Computed values

Compound  Space group  System  Theory  Remark  Result
CuAu-ordered Ga₀.₅Al₀.₅As  -  substitutional silicon on the gallium site (Si_Ga), an ordered alloy  hybrid DFT (HSE06)  this method missed its lab check  maximum stable charge state, q_max 1 e; lowest stable net charge 0.00 e
diarsenic triselenide  C2/m  substitutional fluorine on the selenium site (F_Se), on the 4i site with 3 As neighbours at a mean 2.64 Å  r2SCAN+rVV10 with HSE06 band edges  this method missed its lab check  maximum stable charge state, q_max 1 e; lowest stable net charge -1 e
2H-MoS2  P63/mmc  F on S's site  r2SCAN+rVV10 with HSE06 band edges  this method missed its lab check  maximum stable charge state, q_max 1 e
anatase titanium(IV) oxide  I4₁/amd  substitutional carbon on the oxygen site (C_O)  r2SCAN with HSE06 band edges  a charge may not be stable; a further charge may be stable  maximum stable charge state, q_max 6 e
3C-carborundum  -  substitutional phosphorus on the carbon site (P_C)  r2SCAN with HSE06 band edges  a further charge may be stable; this method missed its lab check  maximum stable charge state, q_max 1 e; lowest stable net charge 0.00 e
2H-molybdenum(IV) selenide  -  interstitial arsenic (Asᵢ)  DD-RSH-CAM  a lower state may be missing; a charge may not be stable; a further charge may be stable; this method missed its lab check  maximum stable charge state, q_max 3 e
ZrO2  Pca21  Si on O's site, on the 4a site with 3 Zr + 1 O neighbours at a mean 2.23 Å  hybrid DFT (HSE06)  a further charge may be stable  maximum stable charge state, q_max 4 e; lowest stable net charge -2 e
zircon-type hafnium(IV) silicate  -  interstitial molybdenum (Moᵢ)  hybrid DFT (HSE06)  a lower state may be missing; this method missed its lab check  maximum stable charge state, q_max 6 e; lowest stable net charge -4 e
β-Si3N4  P63/m  S on N's site, on the 2c site with 3 Si neighbours at a mean 1.73 Å  hybrid DFT (HSE06)  this method missed its lab check  maximum stable charge state, q_max 1 e; lowest stable net charge -1 e
Mo on Zr's site in free-standing monolayer 1T-ZrS2  -  -  hybrid DFT (HSE06)  a charge is only barely stable  highest thermodynamically stable charge state 2 e; lower end of the range of stable charges -1 e
YAl₃N₄  Cm  substitutional copper on the aluminum site (Cu_Al), an ordered alloy, on the 2a site with 4 N neighbours at a mean 1.96 Å  DD-RSH-CAM  the carriers may be the host's own; a charge may not be stable; a further charge may be stable; this method missed its lab check  maximum stable charge state, q_max 4 e
romarchite (tin(II) oxide)  -  interstitial chromium (Crᵢ)  r2SCAN+rVV10 with HSE06 band edges  a lower state may be missing; this method missed its lab check  maximum stable charge state, q_max 1 e; lowest stable net charge 0.00 e
α-quartz silicon(IV) oxide  P3₂21  interstitial aluminum (Alᵢ)  hybrid DFT (HSE06)  a lower state may be missing; this method missed its lab check  maximum stable charge state, q_max 3 e; lowest stable net charge -1 e
tellurantimony (diantimony tritelluride)  -  substitutional iron on the antimony site (Fe_Sb)  r2SCAN+rVV10 with HSE06 band edges  this method missed its lab check  maximum stable charge state, q_max 0.00 e; lowest stable net charge -1 e
AlSb  F-43m  interstitial Na  DD-RSH-CAM  a lower state may be missing; this method missed its lab check  maximum stable charge state, q_max 1 e; lowest stable net charge 0.00 e
rhombohedral dibismuth tritelluride  -  substitutional arsenic on the tellurium site (As_Te), on the 6c site with 3 Bi + 2 Te neighbours at a mean 3.36 Å  DD-RSH-CAM  this method missed its lab check  maximum stable charge state, q_max 0.00 e; lowest stable net charge -1 e
diamond-cubic germanium  -  substitutional silver dopant (Ag_Ge)  DD-RSH-CAM  a charge may not be stable; a further charge may be stable; this method missed its lab check  maximum stable charge state, q_max 1 e; lowest stable net charge -2 e
zincblende indium monophosphide  -  substitutional sodium on the indium site (Na_In)  hybrid DFT (HSE06)  a further charge may be stable  maximum stable charge state, q_max 0.00 e; lowest stable net charge -2 e
α-Ga2O3  R-3c  interstitial Al  r2SCAN with HSE06 band edges  a further charge may be stable; a lower state may be missing  maximum stable charge state, q_max 3 e; lowest stable net charge 0.00 e
HfZrO4  P21  interstitial Cu, an ordered alloy  DD-RSH-CAM  a lower state may be missing; the carriers may be the host's own; a further charge may be stable; this method missed its lab check  maximum stable charge state, q_max 3 e; lowest stable net charge -1 e
YAG (yttrium aluminium garnet)  Ia3̄d  substitutional phosphorus on the oxygen site (P_O)  DD-RSH-CAM  a further charge may be stable; this method missed its lab check  maximum stable charge state, q_max 5 e; lowest stable net charge -1 e
ZnTe  F-43m  interstitial Mg  r2SCAN+rVV10 with HSE06 band edges  a lower state may be missing  maximum stable charge state, q_max 2 e
c-boron nitride  -  interstitial copper (Cuᵢ)  DD-RSH-CAM  a lower state may be missing; this method missed its lab check  maximum stable charge state, q_max 2 e; lowest stable net charge -1 e
tungstia  P2₁/c  interstitial chlorine (Clᵢ)  hybrid DFT (HSE06)  a lower state may be missing; a further charge may be stable; this method missed its lab check  maximum stable charge state, q_max 3 e; lowest stable net charge -1 e
2H-tungsten(IV) selenide  -  substitutional zinc on the tungsten site (Zn_W)  hybrid DFT (HSE06)  -  maximum stable charge state, q_max 0.00 e; lowest stable net charge -2 e
tetragonal barium metatitanate  P4mm  substitutional carbon on the barium site (C_Ba)  r2SCAN with HSE06 band edges  the perfect host is probably unstable at 0 K; a further charge may be stable  maximum stable charge state, q_max 2 e; lowest stable net charge 0.00 e
wurtzite beryllium monoxide  P6₃mc  substitutional boron on the beryllium site (B_Be)  r2SCAN with HSE06 band edges  this method missed its lab check  maximum stable charge state, q_max 1 e; lowest stable net charge -1 e
zincblende aluminum monophosphide  F4̄3m  interstitial chlorine (Clᵢ)  r2SCAN with HSE06 band edges  a lower state may be missing  maximum stable charge state, q_max 1 e; lowest stable net charge -1 e
ferroelectric lithium metatantalate  -  substitutional chlorine on the oxygen site (Cl_O)  r2SCAN with HSE06 band edges  a further charge may be stable; this method missed its lab check  maximum stable charge state, q_max 1 e; lowest stable net charge 0.00 e
IGZO  R3m  substitutional titanium on the gallium site (Ti_Ga)  r2SCAN with HSE06 band edges  a further charge may be stable; this method missed its lab check  maximum stable charge state, q_max 1 e; lowest stable net charge 0.00 e
MgAl2O4 spinel  Fd-3m  interstitial H  r2SCAN with HSE06 band edges  a lower state may be missing  maximum stable charge state, q_max 1 e; lowest stable net charge -1 e
cubic boron monoarsenide  -  substitutional lanthanum on the boron site (La_B)  r2SCAN with HSE06 band edges  -  maximum stable charge state, q_max 1 e; lowest stable net charge 0.00 e